First-principles data

Task: estimate the r2SCAN result for neutral v_Ga (next to 2 Ga) in Sr₃PdGa₃ intermetallic [P1̄, #2] (28-atom supercell, referenced to the pure elements).
Answer: formation enthalpy 1.13 eV